Relaxed structures from a DFT study of Au substituting for Cu at the Σ5 (310)[001] symmetric tilt grain boundary in fcc Cu; one Au atom per 0.20 nm² of boundary, pulled along its normal at 0 K with the lateral lattice held, 40-site bicrystal 3.6 Å across at its narrowest with boundaries 12 Å apart

They can include metastable forms, forms that only their symmetry keeps from distorting, and reference structures, such as a clean host or a free molecule. Many lattices were held, and may come from another functional. Learned potentials proposed many of the starting structures, and made any amorphous part.

A periodic cell (2 Au and 38 Cu atoms), relaxed in r2SCAN with the lattice held, which leaves a compressive stress of 0.4 GPa along z:
40
Lattice="3.5828 0 0 0 5.6649 0 0 0 23.3143" pbc="T T T"
Cu 0.89 0.975 0.008
Au 2.682 4.712 0.007
Cu 0.89 3.118 1.188
Cu 2.682 1.426 1.619
Cu 0.89 5.392 2.141
Cu 2.681 3.712 2.752
Cu 0.89 1.97 3.333
Cu 2.681 0.287 3.865
Cu 0.89 4.259 4.422
Cu 2.681 2.553 4.999
Cu 0.889 0.849 5.563
Cu 2.68 4.819 6.11
Cu 0.889 3.115 6.674
Cu 2.68 1.408 7.252
Cu 0.889 5.38 7.808
Cu 2.68 3.698 8.34
Cu 0.889 1.955 8.92
Cu 2.68 0.275 9.532
Cu 0.888 4.241 10.054
Cu 2.679 2.549 10.483
Au 0.889 0.955 11.664
Cu 2.68 4.691 11.665
Cu 2.679 2.547 12.845
Cu 0.887 4.239 13.276
Cu 2.679 0.274 13.798
Cu 0.887 1.953 14.409
Cu 2.679 3.695 14.99
Cu 0.887 5.378 15.521
Cu 2.679 1.407 16.077
Cu 0.888 3.113 16.655
Cu 2.679 4.818 17.219
Cu 0.888 0.847 17.766
Cu 2.68 2.552 18.33
Cu 0.889 4.259 18.908
Cu 2.68 0.287 19.464
Cu 0.889 1.97 19.996
Cu 2.681 3.712 20.576
Cu 0.889 5.392 21.188
Cu 2.68 1.426 21.71
Cu 0.889 3.118 22.14

A periodic cell (2 Au and 38 Cu atoms), relaxed in r2SCAN with the lattice held, which leaves a tensile stress of 4.9 GPa along z:
40
Lattice="3.5828 0 0 0 5.6649 0 0 0 24.0137" pbc="T T T"
Cu 0.889 0.931 0.008
Au 2.681 4.666 0.009
Cu 0.889 3.073 1.219
Cu 2.68 1.376 1.687
Cu 0.888 5.353 2.213
Cu 2.68 3.673 2.845
Cu 0.889 1.945 3.432
Cu 2.68 0.261 3.987
Cu 0.889 4.24 4.558
Cu 2.68 2.54 5.151
Cu 0.889 0.843 5.726
Cu 2.68 4.817 6.295
Cu 0.889 3.121 6.871
Cu 2.68 1.42 7.464
Cu 0.889 5.399 8.034
Cu 2.68 3.715 8.59
Cu 0.889 1.987 9.177
Cu 2.68 0.307 9.808
Cu 0.889 4.284 10.336
Cu 2.681 2.587 10.803
Au 0.889 0.995 12.014
Cu 2.681 4.73 12.015
Cu 2.681 2.587 13.226
Cu 0.89 4.285 13.695
Cu 2.681 0.308 14.22
Cu 0.89 1.988 14.852
Cu 2.681 3.716 15.439
Cu 0.89 5.401 15.995
Cu 2.681 1.422 16.565
Cu 0.89 3.122 17.159
Cu 2.681 4.819 17.734
Cu 0.889 0.845 18.303
Cu 2.681 2.542 18.878
Cu 0.89 4.242 19.472
Cu 2.681 0.263 20.042
Cu 0.89 1.947 20.597
Cu 2.681 3.675 21.184
Cu 0.889 5.355 21.815
Cu 2.681 1.378 22.343
Cu 0.889 3.075 22.81

A periodic cell (2 Au and 38 Cu atoms), relaxed in r2SCAN with the lattice held, which leaves a tensile stress of 9.2 GPa along z:
40
Lattice="3.5828 0 0 0 5.6649 0 0 0 24.7131" pbc="T T T"
Cu 0.892 0.906 0.006
Au 2.684 4.639 0.005
Cu 0.892 3.05 1.249
Cu 2.684 1.345 1.752
Cu 0.892 5.331 2.287
Cu 2.682 3.648 2.939
Cu 0.891 1.933 3.53
Cu 2.683 0.248 4.107
Cu 0.892 4.232 4.693
Cu 2.683 2.537 5.304
Cu 0.891 0.848 5.89
Cu 2.683 4.828 6.479
Cu 0.891 3.137 7.066
Cu 2.683 1.442 7.676
Cu 0.891 5.427 8.261
Cu 2.682 3.742 8.838
Cu 0.892 2.026 9.431
Cu 2.683 0.344 10.084
Cu 0.891 4.329 10.615
Cu 2.683 2.626 11.118
Au 0.892 1.034 12.355
Cu 2.682 4.767 12.364
Cu 2.684 2.621 13.604
Cu 0.892 4.327 14.108
Cu 2.683 0.341 14.643
Cu 0.891 2.024 15.294
Cu 2.683 3.739 15.884
Cu 0.893 5.425 16.462
Cu 2.684 1.441 17.048
Cu 0.893 3.137 17.658
Cu 2.684 4.826 18.245
Cu 0.892 0.846 18.834
Cu 2.684 2.536 19.422
Cu 0.893 4.231 20.032
Cu 2.684 0.247 20.616
Cu 0.892 1.933 21.194
Cu 2.684 3.647 21.786
Cu 0.893 5.33 22.437
Cu 2.684 1.344 22.972
Cu 0.893 3.049 23.475

A periodic cell (2 Au and 38 Cu atoms), relaxed in r2SCAN with the lattice held, which leaves a tensile stress of 12.6 GPa along z:
40
Lattice="3.5828 0 0 0 5.6649 0 0 0 25.4126" pbc="T T T"
Cu 0.892 0.897 0.003
Au 2.684 4.626 0
Cu 0.893 3.041 1.28
Cu 2.684 1.328 1.814
Cu 0.892 5.319 2.365
Cu 2.684 3.631 3.032
Cu 0.893 1.926 3.624
Cu 2.684 0.24 4.225
Cu 0.893 4.224 4.828
Cu 2.684 2.532 5.451
Cu 0.893 0.846 6.05
Cu 2.685 4.83 6.661
Cu 0.894 3.144 7.259
Cu 2.685 1.452 7.883
Cu 0.893 5.437 8.485
Cu 2.685 3.75 9.087
Cu 0.893 2.045 9.679
Cu 2.685 0.357 10.346
Cu 0.894 4.348 10.896
Cu 2.685 2.636 11.431
Au 0.894 1.049 12.706
Cu 2.685 4.777 12.71
Cu 2.686 2.633 13.986
Cu 0.894 4.346 14.521
Cu 2.686 0.355 15.072
Cu 0.894 2.043 15.74
Cu 2.685 3.748 16.33
Cu 0.894 5.434 16.932
Cu 2.685 1.449 17.534
Cu 0.894 3.141 18.159
Cu 2.685 4.827 18.757
Cu 0.893 0.844 19.368
Cu 2.684 2.53 19.967
Cu 0.893 4.222 20.591
Cu 2.684 0.237 21.193
Cu 0.893 1.923 21.794
Cu 2.684 3.629 22.386
Cu 0.893 5.317 23.053
Cu 2.684 1.326 23.604
Cu 0.892 3.039 24.138

A periodic cell (2 Au and 38 Cu atoms), relaxed in r2SCAN with the lattice held, which leaves a tensile stress of 14.6 GPa along z:
40
Lattice="3.5828 0 0 0 5.6649 0 0 0 26.112" pbc="T T T"
Au 2.693 4.575 0.325
Cu 0.907 2.874 1.348
Cu 2.699 1.196 1.889
Cu 0.909 5.188 2.47
Cu 2.701 3.486 3.142
Cu 0.91 1.792 3.743
Cu 2.702 0.108 4.353
Cu 0.91 4.094 4.968
Cu 2.702 2.406 5.602
Cu 0.91 0.72 6.207
Cu 2.701 4.704 6.832
Cu 0.909 3.023 7.444
Cu 2.7 1.335 8.067
Cu 0.908 5.312 8.678
Cu 2.698 3.618 9.322
Cu 0.906 1.932 9.903
Cu 2.697 0.246 10.51
Cu 0.903 4.226 11.128
Cu 2.694 2.499 11.775
Cu 2.686 4.824 12.922
Au 0.891 1.098 13.372
Cu 2.677 2.795 14.403
Cu 0.885 4.474 14.942
Cu 2.676 0.481 15.521
Cu 0.884 2.184 16.195
Cu 2.674 3.879 16.796
Cu 0.883 5.563 17.406
Cu 2.674 1.576 18.02
Cu 0.882 3.264 18.656
Cu 2.674 4.951 19.26
Cu 0.883 0.967 19.885
Cu 2.675 2.648 20.497
Cu 0.884 4.336 21.121
Cu 2.676 0.36 21.731
Cu 0.886 2.053 22.376
Cu 2.678 3.739 22.955
Cu 0.887 5.425 23.562
Cu 2.682 1.446 24.182
Cu 0.892 3.175 24.832
Cu 0.899 0.847 25.972

A periodic cell (2 Au and 38 Cu atoms), relaxed in r2SCAN with the lattice held, which leaves a tensile stress of 16.4 GPa along z:
40
Lattice="3.5828 0 0 0 5.6649 0 0 0 26.8114" pbc="T T T"
Au 2.692 4.556 0.461
Cu 0.905 2.798 1.401
Cu 2.699 1.128 1.998
Cu 0.908 5.103 2.607
Cu 2.7 3.398 3.256
Cu 0.909 1.713 3.862
Cu 2.702 0.024 4.492
Cu 0.911 4.007 5.115
Cu 2.702 2.321 5.755
Cu 0.911 0.634 6.369
Cu 2.703 4.614 7.004
Cu 0.912 2.933 7.626
Cu 2.703 1.246 8.255
Cu 0.911 5.217 8.872
Cu 2.702 3.52 9.54
Cu 0.911 1.842 10.118
Cu 2.702 0.155 10.705
Cu 0.908 4.127 11.36
Cu 2.698 2.402 12.092
Cu 2.691 4.845 13.162
Au 0.893 1.115 13.866
Cu 2.679 2.872 14.806
Cu 0.885 4.543 15.402
Cu 2.676 0.568 16.011
Cu 0.884 2.273 16.66
Cu 2.674 3.958 17.266
Cu 0.882 5.647 17.896
Cu 2.673 1.664 18.519
Cu 0.881 3.35 19.159
Cu 2.673 5.037 19.773
Cu 0.881 1.057 20.408
Cu 2.672 2.738 21.03
Cu 0.881 4.425 21.659
Cu 2.673 0.454 22.276
Cu 0.882 2.151 22.944
Cu 2.673 3.828 23.522
Cu 0.882 5.516 24.109
Cu 2.676 1.545 24.764
Cu 0.886 3.269 25.497
Cu 0.894 0.826 26.566

A periodic cell (2 Au and 38 Cu atoms), relaxed in r2SCAN with the lattice held, which leaves a tensile stress of 17.6 GPa along z:
40
Lattice="3.5828 0 0 0 5.6649 0 0 0 27.5109" pbc="T T T"
Au 2.698 4.56 0.569
Cu 0.912 2.751 1.477
Cu 2.707 1.079 2.157
Cu 0.916 5.033 2.756
Cu 2.708 3.335 3.388
Cu 0.917 1.653 4.005
Cu 2.71 5.624 4.646
Cu 0.919 3.941 5.276
Cu 2.71 2.256 5.922
Cu 0.918 0.569 6.542
Cu 2.71 4.548 7.183
Cu 0.918 2.866 7.817
Cu 2.711 1.178 8.45
Cu 0.919 5.147 9.072
Cu 2.71 3.449 9.751
Cu 0.918 1.775 10.334
Cu 2.709 0.085 10.915
Cu 0.917 4.05 11.59
Cu 2.707 2.327 12.392
Cu 2.701 4.858 13.386
Au 0.89 1.105 14.322
Cu 2.674 2.912 15.23
Cu 0.879 4.586 15.906
Cu 2.67 0.631 16.507
Cu 0.878 2.33 17.141
Cu 2.669 4.012 17.757
Cu 0.877 0.041 18.397
Cu 2.668 1.724 19.027
Cu 0.876 3.41 19.675
Cu 2.667 5.097 20.295
Cu 0.875 1.117 20.935
Cu 2.667 2.8 21.568
Cu 0.876 4.488 22.202
Cu 2.667 0.519 22.824
Cu 0.876 2.217 23.503
Cu 2.668 3.891 24.084
Cu 0.876 5.58 24.666
Cu 2.669 1.615 25.342
Cu 0.878 3.338 26.143
Cu 0.886 0.804 27.136

A periodic cell (2 Au and 38 Cu atoms), relaxed in r2SCAN with the lattice held, which leaves a tensile stress of 17.7 GPa along z:
40
Lattice="3.5828 0 0 0 5.6649 0 0 0 27.6857" pbc="T T T"
Au 2.705 4.574 0.597
Cu 0.917 2.756 1.504
Cu 2.712 1.08 2.203
Cu 0.921 5.032 2.793
Cu 2.713 3.336 3.423
Cu 0.922 1.654 4.042
Cu 2.714 5.624 4.686
Cu 0.923 3.941 5.317
Cu 2.715 2.256 5.961
Cu 0.924 0.57 6.583
Cu 2.716 4.548 7.224
Cu 0.925 2.865 7.858
Cu 2.716 1.177 8.492
Cu 0.924 5.146 9.114
Cu 2.715 3.448 9.796
Cu 0.924 1.775 10.377
Cu 2.715 0.087 10.954
Cu 0.922 4.051 11.633
Cu 2.713 2.323 12.442
Cu 2.706 4.883 13.415
Au 0.891 1.102 14.44
Cu 2.677 2.919 15.35
Cu 0.88 4.596 16.051
Cu 2.671 0.644 16.638
Cu 0.88 2.339 17.268
Cu 2.67 4.021 17.888
Cu 0.877 0.051 18.532
Cu 2.669 1.734 19.163
Cu 0.877 3.418 19.807
Cu 2.668 5.104 20.429
Cu 0.876 1.125 21.07
Cu 2.668 2.807 21.704
Cu 0.877 4.495 22.338
Cu 2.669 0.526 22.96
Cu 0.878 2.225 23.642
Cu 2.669 3.898 24.223
Cu 0.879 5.586 24.799
Cu 2.672 1.622 25.48
Cu 0.88 3.35 26.287
Cu 0.891 0.793 27.264

A periodic cell (2 Au and 38 Cu atoms), relaxed in PBEsol with the lattice held, which leaves a compressive stress of 0.3 GPa along z:
40
Lattice="3.5692 0 0 0 5.6434 0 0 0 23.2259" pbc="T T T"
Cu 0.889 0.96 -0.001
Au 2.675 4.684 -0.001
Cu 0.889 3.103 1.173
Cu 2.674 1.418 1.596
Cu 0.89 5.366 2.12
Cu 2.674 3.694 2.73
Cu 0.89 1.958 3.31
Cu 2.674 0.282 3.837
Cu 0.89 4.239 4.395
Cu 2.674 2.539 4.97
Cu 0.89 0.84 5.533
Cu 2.674 4.796 6.078
Cu 0.89 3.098 6.641
Cu 2.674 1.398 7.216
Cu 0.89 5.354 7.774
Cu 2.674 3.678 8.301
Cu 0.89 1.942 8.881
Cu 2.674 0.27 9.49
Cu 0.89 4.218 10.015
Cu 2.674 2.533 10.438
Au 0.89 0.953 11.614
Cu 2.674 4.678 11.611
Cu 2.674 2.535 12.786
Cu 0.89 4.219 13.209
Cu 2.674 0.271 13.733
Cu 0.89 1.943 14.343
Cu 2.674 3.68 14.924
Cu 0.89 5.355 15.45
Cu 2.674 1.398 16.008
Cu 0.889 3.098 16.583
Cu 2.674 4.797 17.147
Cu 0.89 0.841 17.691
Cu 2.674 2.539 18.254
Cu 0.89 4.239 18.829
Cu 2.674 0.283 19.388
Cu 0.889 1.958 19.914
Cu 2.674 3.695 20.494
Cu 0.889 5.367 21.104
Cu 2.674 1.419 21.628
Cu 0.889 3.103 22.051

A periodic cell (2 Au and 38 Cu atoms), relaxed in PBEsol with the lattice held, which leaves a tensile stress of 5.3 GPa along z:
40
Lattice="3.5692 0 0 0 5.6434 0 0 0 23.9227" pbc="T T T"
Cu 0.882 0.918 -0.001
Au 2.666 4.642 0.003
Cu 0.881 3.061 1.204
Cu 2.666 1.37 1.664
Cu 0.881 5.33 2.191
Cu 2.666 3.658 2.821
Cu 0.881 1.936 3.41
Cu 2.666 0.259 3.96
Cu 0.881 4.224 4.532
Cu 2.666 2.53 5.123
Cu 0.881 0.839 5.698
Cu 2.666 4.8 6.264
Cu 0.881 3.109 6.839
Cu 2.666 1.416 7.43
Cu 0.881 5.38 8.002
Cu 2.666 3.702 8.553
Cu 0.881 1.981 9.141
Cu 2.666 0.309 9.77
Cu 0.881 4.269 10.298
Cu 2.666 2.577 10.759
Au 0.881 0.999 11.963
Cu 2.666 4.722 11.961
Cu 2.666 2.579 13.165
Cu 0.881 4.27 13.625
Cu 2.666 0.31 14.152
Cu 0.881 1.982 14.783
Cu 2.666 3.704 15.371
Cu 0.881 5.381 15.921
Cu 2.666 1.417 16.493
Cu 0.881 3.11 17.084
Cu 2.666 4.801 17.659
Cu 0.881 0.84 18.226
Cu 2.666 2.531 18.8
Cu 0.881 4.224 19.391
Cu 2.666 0.26 19.964
Cu 0.881 1.938 20.514
Cu 2.666 3.659 21.102
Cu 0.881 5.331 21.731
Cu 2.666 1.371 22.26
Cu 0.881 3.063 22.72

A periodic cell (2 Au and 38 Cu atoms), relaxed in PBEsol with the lattice held, which leaves a tensile stress of 9.8 GPa along z:
40
Lattice="3.5692 0 0 0 5.6434 0 0 0 24.6194" pbc="T T T"
Cu 0.881 0.889 0.003
Au 2.665 4.611 -0.002
Cu 0.88 3.034 1.235
Cu 2.665 1.335 1.73
Cu 0.88 5.304 2.265
Cu 2.664 3.628 2.916
Cu 0.88 1.919 3.508
Cu 2.664 0.24 4.081
Cu 0.88 4.208 4.669
Cu 2.664 2.519 5.276
Cu 0.88 0.835 5.863
Cu 2.664 4.799 6.45
Cu 0.88 3.115 7.038
Cu 2.664 1.425 7.645
Cu 0.88 5.394 8.233
Cu 2.664 3.716 8.805
Cu 0.88 2.007 9.397
Cu 2.664 0.33 10.05
Cu 0.88 4.299 10.585
Cu 2.664 2.601 11.077
Au 0.879 1.022 12.308
Cu 2.665 4.744 12.313
Cu 2.665 2.599 13.545
Cu 0.881 4.298 14.039
Cu 2.665 0.33 14.574
Cu 0.881 2.006 15.226
Cu 2.665 3.715 15.818
Cu 0.881 5.393 16.39
Cu 2.666 1.425 16.978
Cu 0.881 3.115 17.586
Cu 2.666 4.799 18.173
Cu 0.881 0.833 18.759
Cu 2.666 2.518 19.347
Cu 0.881 4.207 19.955
Cu 2.666 0.239 20.542
Cu 0.881 1.917 21.114
Cu 2.666 3.626 21.708
Cu 0.881 5.302 22.359
Cu 2.666 1.333 22.894
Cu 0.881 3.031 23.386

A periodic cell (2 Au and 38 Cu atoms), relaxed in PBEsol with the lattice held, which leaves a tensile stress of 13.3 GPa along z:
40
Lattice="3.5692 0 0 0 5.6434 0 0 0 25.3162" pbc="T T T"
Cu 0.879 0.876 -0.001
Au 2.666 4.594 -0.001
Cu 0.88 3.019 1.266
Cu 2.664 1.312 1.791
Cu 0.88 5.286 2.341
Cu 2.665 3.606 3.008
Cu 0.88 1.906 3.603
Cu 2.664 0.226 4.198
Cu 0.88 4.196 4.803
Cu 2.664 2.51 5.425
Cu 0.88 0.829 6.023
Cu 2.664 4.799 6.633
Cu 0.879 3.117 7.231
Cu 2.665 1.432 7.854
Cu 0.88 5.401 8.457
Cu 2.663 3.722 9.053
Cu 0.879 2.022 9.648
Cu 2.664 0.342 10.317
Cu 0.879 4.316 10.865
Cu 2.664 2.609 11.39
Au 0.879 1.033 12.652
Cu 2.663 4.751 12.66
Cu 2.664 2.604 13.923
Cu 0.879 4.312 14.451
Cu 2.664 0.338 14.998
Cu 0.879 2.018 15.666
Cu 2.663 3.718 16.261
Cu 0.879 5.399 16.857
Cu 2.663 1.429 17.461
Cu 0.879 3.114 18.083
Cu 2.664 4.795 18.682
Cu 0.88 0.827 19.291
Cu 2.664 2.508 19.889
Cu 0.879 4.194 20.511
Cu 2.664 0.224 21.115
Cu 0.88 1.905 21.711
Cu 2.664 3.604 22.305
Cu 0.88 5.285 22.973
Cu 2.664 1.311 23.523
Cu 0.88 3.019 24.048

A periodic cell (2 Au and 38 Cu atoms), relaxed in PBEsol with the lattice held, which leaves a tensile stress of 16.3 GPa along z:
40
Lattice="3.5692 0 0 0 5.6434 0 0 0 26.013" pbc="T T T"
Au 2.666 4.6 0.008
Cu 0.882 3.029 1.303
Cu 2.667 1.313 1.855
Cu 0.883 5.289 2.426
Cu 2.667 3.602 3.108
Cu 0.883 1.909 3.702
Cu 2.667 0.228 4.319
Cu 0.883 4.195 4.941
Cu 2.668 2.509 5.574
Cu 0.883 0.829 6.186
Cu 2.667 4.797 6.812
Cu 0.883 3.117 7.425
Cu 2.667 1.431 8.058
Cu 0.883 5.399 8.68
Cu 2.667 3.717 9.297
Cu 0.882 2.023 9.89
Cu 2.667 0.337 10.572
Cu 0.882 4.312 11.143
Cu 2.667 2.595 11.698
Au 0.882 1.027 13
Cu 2.667 4.737 13.003
Cu 2.666 2.593 14.306
Cu 0.882 4.311 14.863
Cu 2.667 0.336 15.434
Cu 0.882 2.023 16.114
Cu 2.667 3.717 16.708
Cu 0.882 5.399 17.325
Cu 2.666 1.432 17.947
Cu 0.882 3.118 18.581
Cu 2.667 4.799 19.193
Cu 0.882 0.831 19.82
Cu 2.667 2.512 20.432
Cu 0.882 4.198 21.065
Cu 2.667 0.231 21.687
Cu 0.882 1.913 22.305
Cu 2.667 3.606 22.898
Cu 0.882 5.293 23.578
Cu 2.667 1.318 24.149
Cu 0.882 3.037 24.707
Cu 0.882 0.89 26.006

A periodic cell (2 Au and 38 Cu atoms), relaxed in PBEsol with the lattice held, which leaves a tensile stress of 17.6 GPa along z:
40
Lattice="3.5692 0 0 0 5.6434 0 0 0 26.7098" pbc="T T T"
Au 2.668 4.539 0.418
Cu 0.883 2.81 1.378
Cu 2.668 1.137 1.949
Cu 0.883 5.101 2.556
Cu 2.667 3.401 3.219
Cu 0.882 1.717 3.828
Cu 2.667 0.035 4.452
Cu 0.883 4 5.081
Cu 2.667 2.318 5.722
Cu 0.883 0.635 6.336
Cu 2.667 4.6 6.973
Cu 0.882 2.922 7.598
Cu 2.667 1.239 8.227
Cu 0.882 5.196 8.849
Cu 2.667 3.505 9.51
Cu 0.883 1.83 10.096
Cu 2.667 0.146 10.69
Cu 0.883 4.103 11.342
Cu 2.667 2.374 12.054
Cu 2.667 4.799 13.143
Au 0.882 1.084 13.769
Cu 2.667 2.811 14.733
Cu 0.883 4.485 15.3
Cu 2.668 0.521 15.908
Cu 0.883 2.222 16.572
Cu 2.668 3.905 17.18
Cu 0.883 5.587 17.804
Cu 2.667 1.621 18.434
Cu 0.882 3.303 19.074
Cu 2.668 4.987 19.689
Cu 0.883 1.022 20.325
Cu 2.667 2.701 20.951
Cu 0.883 4.383 21.58
Cu 2.667 0.426 22.201
Cu 0.882 2.117 22.862
Cu 2.667 3.792 23.449
Cu 0.883 5.476 24.043
Cu 2.668 1.52 24.694
Cu 0.883 3.248 25.41
Cu 0.883 0.822 26.495

A periodic cell (2 Au and 38 Cu atoms), relaxed in PBEsol with the lattice held, which leaves a tensile stress of 18.9 GPa along z:
40
Lattice="3.5692 0 0 0 5.6434 0 0 0 27.4065" pbc="T T T"
Au 2.665 4.535 0.527
Cu 0.879 2.761 1.439
Cu 2.665 1.09 2.077
Cu 0.88 5.035 2.691
Cu 2.664 3.338 3.338
Cu 0.88 1.658 3.955
Cu 2.666 5.615 4.594
Cu 0.881 3.934 5.23
Cu 2.665 2.252 5.879
Cu 0.88 0.568 6.502
Cu 2.665 4.529 7.147
Cu 0.881 2.849 7.783
Cu 2.665 1.165 8.419
Cu 0.88 5.118 9.047
Cu 2.665 3.426 9.721
Cu 0.881 1.753 10.312
Cu 2.665 0.065 10.899
Cu 0.88 4.012 11.575
Cu 2.665 2.283 12.377
Cu 2.665 4.816 13.391
Au 0.879 1.085 14.231
Cu 2.664 2.86 15.141
Cu 0.88 4.53 15.779
Cu 2.664 0.585 16.392
Cu 0.879 2.282 17.04
Cu 2.665 3.962 17.658
Cu 0.88 0.006 18.296
Cu 2.664 1.685 18.933
Cu 0.88 3.368 19.581
Cu 2.664 5.053 20.205
Cu 0.879 1.092 20.85
Cu 2.665 2.772 21.485
Cu 0.88 4.456 22.122
Cu 2.665 0.502 22.75
Cu 0.881 2.195 23.424
Cu 2.665 3.866 24.015
Cu 0.88 5.556 24.601
Cu 2.665 1.608 25.279
Cu 0.881 3.339 26.078
Cu 0.88 0.804 27.092

A periodic cell (2 Au and 38 Cu atoms), relaxed in PBEsol with the lattice held, which leaves a tensile stress of 19.3 GPa along z:
40
Lattice="3.5692 0 0 0 5.6434 0 0 0 27.7549" pbc="T T T"
Au 2.664 4.546 0.577
Cu 0.878 2.752 1.48
Cu 2.663 1.076 2.161
Cu 0.879 5.014 2.758
Cu 2.662 3.32 3.404
Cu 0.878 1.64 4.028
Cu 2.663 5.593 4.67
Cu 0.879 3.914 5.309
Cu 2.664 2.23 5.96
Cu 0.879 0.545 6.587
Cu 2.664 4.506 7.234
Cu 0.879 2.825 7.873
Cu 2.664 1.14 8.515
Cu 0.88 5.092 9.144
Cu 2.664 3.399 9.822
Cu 0.88 1.728 10.414
Cu 2.665 0.038 10.999
Cu 0.881 3.98 11.687
Cu 2.665 2.246 12.523
Cu 2.666 4.838 13.495
Au 0.882 1.085 14.451
Cu 2.665 2.879 15.354
Cu 0.881 4.555 16.034
Cu 2.665 0.617 16.632
Cu 0.88 2.31 17.278
Cu 2.665 3.99 17.901
Cu 0.881 0.036 18.544
Cu 2.665 1.717 19.183
Cu 0.88 3.4 19.834
Cu 2.665 5.085 20.461
Cu 0.881 1.124 21.108
Cu 2.666 2.805 21.748
Cu 0.88 4.491 22.389
Cu 2.664 0.539 23.017
Cu 0.879 2.232 23.695
Cu 2.664 3.903 24.29
Cu 0.88 5.594 24.873
Cu 2.664 1.651 25.561
Cu 0.879 3.387 26.399
Cu 0.879 0.791 27.368

A periodic cell (2 Au and 38 Cu atoms), relaxed in RPBE with the lattice held, which leaves a compressive stress of 0.0 GPa along z:
40
Lattice="3.6801 0 0 0 5.8187 0 0 0 23.9472" pbc="T T T"
Cu 0.914 0.984 0.001
Au 2.753 4.83 0.004
Cu 0.913 3.196 1.213
Cu 2.753 1.459 1.654
Cu 0.913 5.531 2.193
Cu 2.753 3.806 2.822
Cu 0.913 2.016 3.414
Cu 2.753 0.288 3.964
Cu 0.913 4.368 4.534
Cu 2.754 2.616 5.129
Cu 0.913 0.867 5.707
Cu 2.753 4.943 6.271
Cu 0.913 3.194 6.849
Cu 2.752 1.442 7.445
Cu 0.913 5.522 8.015
Cu 2.753 3.793 8.564
Cu 0.913 2.004 9.156
Cu 2.754 0.279 9.785
Cu 0.913 4.35 10.324
Cu 2.753 2.612 10.765
Au 0.913 0.978 11.975
Cu 2.753 4.824 11.977
Cu 2.754 2.61 13.186
Cu 0.913 4.348 13.628
Cu 2.754 0.277 14.168
Cu 0.913 2.002 14.795
Cu 2.754 3.791 15.388
Cu 0.913 5.519 15.937
Cu 2.753 1.44 16.508
Cu 0.914 3.193 17.103
Cu 2.753 4.942 17.681
Cu 0.913 0.865 18.244
Cu 2.754 2.615 18.822
Cu 0.913 4.367 19.418
Cu 2.753 0.288 19.988
Cu 0.913 2.016 20.537
Cu 2.753 3.805 21.13
Cu 0.913 5.531 21.758
Cu 2.754 1.459 22.297
Cu 0.913 3.199 22.738

A periodic cell (2 Au and 38 Cu atoms), relaxed in RPBE with the lattice held, which leaves a tensile stress of 4.0 GPa along z:
40
Lattice="3.6801 0 0 0 5.8187 0 0 0 24.6656" pbc="T T T"
Cu 0.911 0.945 0.002
Au 2.751 4.791 0.004
Cu 0.911 3.158 1.245
Cu 2.75 1.413 1.723
Cu 0.911 5.497 2.267
Cu 2.751 3.769 2.918
Cu 0.91 1.996 3.516
Cu 2.75 0.267 4.089
Cu 0.91 4.352 4.675
Cu 2.75 2.605 5.286
Cu 0.911 0.864 5.875
Cu 2.75 4.945 6.462
Cu 0.911 3.203 7.052
Cu 2.751 1.457 7.663
Cu 0.911 5.544 8.247
Cu 2.751 3.813 8.822
Cu 0.91 2.039 9.422
Cu 2.75 0.313 10.068
Cu 0.91 4.397 10.614
Cu 2.751 2.652 11.094
Au 0.911 1.025 12.339
Cu 2.751 4.87 12.334
Cu 2.751 2.657 13.577
Cu 0.911 4.4 14.056
Cu 2.751 0.315 14.6
Cu 0.911 2.042 15.249
Cu 2.751 3.816 15.849
Cu 0.911 5.546 16.423
Cu 2.752 1.459 17.007
Cu 0.911 3.206 17.618
Cu 2.751 4.948 18.209
Cu 0.911 0.867 18.795
Cu 2.751 2.608 19.384
Cu 0.911 4.355 19.996
Cu 2.751 0.268 20.581
Cu 0.911 1.999 21.155
Cu 2.751 3.772 21.753
Cu 0.911 5.499 22.402
Cu 2.751 1.415 22.947
Cu 0.911 3.161 23.427

A periodic cell (2 Au and 38 Cu atoms), relaxed in RPBE with the lattice held, which leaves a tensile stress of 7.3 GPa along z:
40
Lattice="3.6801 0 0 0 5.8187 0 0 0 25.384" pbc="T T T"
Cu 0.915 0.918 0.003
Cu 0.915 3.139 1.272
Cu 2.755 1.385 1.789
Cu 0.915 5.477 2.345
Cu 2.755 3.746 3.011
Cu 0.915 1.985 3.613
Cu 2.755 0.253 4.211
Cu 0.915 4.343 4.812
Cu 2.755 2.6 5.44
Cu 0.915 0.864 6.041
Cu 2.755 4.949 6.649
Cu 0.914 3.213 7.251
Cu 2.754 1.47 7.879
Cu 0.915 5.561 8.48
Cu 2.755 3.829 9.077
Cu 0.915 2.068 9.68
Cu 2.755 0.336 10.348
Cu 0.915 4.429 10.902
Cu 2.754 2.677 11.417
Au 0.914 1.046 12.684
Cu 2.755 4.89 12.693
Cu 2.755 2.672 13.964
Cu 0.915 4.425 14.48
Cu 2.755 0.333 15.036
Cu 0.915 2.064 15.704
Cu 2.755 3.825 16.305
Cu 0.915 5.557 16.903
Cu 2.755 1.467 17.504
Cu 0.915 3.209 18.132
Cu 2.756 4.945 18.734
Cu 0.916 0.859 19.341
Cu 2.756 2.596 19.943
Cu 0.915 4.338 20.571
Cu 2.756 0.248 21.172
Cu 0.916 1.979 21.768
Cu 2.756 3.741 22.371
Cu 0.916 5.472 23.042
Cu 2.756 1.379 23.594
Cu 0.915 3.129 24.108
Au 2.755 4.763 25.371
